Simulation summary

Q: What does r2SCAN meta-GGA give for B1 Mg1 O4 Sc1 (Pmc2₁)?
A: The magnetic moment per atom is 0.00 Bohr magnetons per atom.

Task: estimate the r2SCAN meta-GGA result for As2 O7 Sn1 (P2₁/c).
Answer: magnetic moment per atom 0.00 Bohr magnetons per atom

Q: What does r2SCAN meta-GGA give for the (111) surface of Mo1 N6 Zr3 (Ia-3)?
A: The surface energy γ is 1.04 J/m².

Task: estimate the r2SCAN meta-GGA result for As3 Bi2 O12 Sb3 (Pc).
Answer: mass per unit volume 5.92 g cm⁻³, energy relative to the most stable decomposition products 15 meV/atom and E_coh 4.09 eV/atom

Q: What does optB86b-vdW give for As1 Bi1 O3 (P2₁/c)?
A: The magnetic moment per atom is 0.00 Bohr magnetons per atom.

Q: What does r2SCAN meta-GGA give for Pb3Y4O12 (P-1)?
A: The compression modulus is 147 GPa.

Q: What does r2SCAN meta-GGA give for Be2 Cd1 Mg1 S4 (I-4)?
A: The mass per unit volume is 3.16 g cm⁻³, the energy relative to the most stable decomposition products is 49 meV/atom and the E_coh is 3.96 eV/atom.

Q: What does r2SCAN meta-GGA give for Li1 Os4 Ta3 (I4₁/amd)?
A: The modulus of elasticity in shear is 138 GPa and the Young's modulus E is 354 GPa.

Q: What does r2SCAN meta-GGA give for Ta4CN3 (P63/mmc)?
A: The volume is 10.9 Å³ per atom.

Task: estimate the r2SCAN meta-GGA result for the (10-10) surface of Zr4CuAl7 (P-3m1).
Answer: E_vac − EF 3.82 eV

Q: What does r2SCAN meta-GGA give for Mn5 Si1 (C2/m)?
A: The volume is 13.7 Å³ per atom.

Task: estimate the r2SCAN meta-GGA result for a neutral v(O) center in Al1 O6 Ti2 V1 (R3) (O-rich regime).
Answer: defect formation enthalpy ΔHf 6.29 eV